Simulation summary

| formula | symmetry | method | mean distance d$_{avg}$ of the 4 nearest atoms from the C site [Å] |
|---|---|---|---|
| monoclinic CSi$_{5}$ | P2/m | r²SCAN | 1.939 |
| CSi2 | C2/m | r²SCAN | 1.856 |
| C2Si3 | C2/m | r²SCAN | 1.812 |
| monoclinic CGeSi$_{4}$ | Cm | r²SCAN | 2.005 |
| monoclinic C$_{3}$Si$_{2}$Sn$_{5}$ | Cm | r²SCAN | 2.128 |
| CSi2Ge2 | Cm | r²SCAN | 2.023 |
| monoclinic CGe | C2/m | r²SCAN | 1.857 |